DFT results

## Ba2FeNbO6 in Amm2, -1.6% biaxial strain in the (001) plane
SevenNet-0 (machine-learned potential) results
strain energy per atom: 5.699 meV/atom
average of the two in-plane principal stresses (tension taken as positive): -4.169 GPa

## HfSnO4 in Cmmm, +2.4% uniaxial strain along [001]
GW (G₀W₀@PBE) results
calculated electronic band gap: 3.85 eV